DFT results

compound  symmetry  functional  lowest optical phonon at the zone centre (negative if imaginary) [cm⁻¹]
ZrNb2IrSi4  Pm, monoclinic  PET-OMat-S (machine-learned potential)  81.38
NbMo2CrN4  P-6m2, hexagonal  MACE-MPA-0 (machine-learned potential)  96.11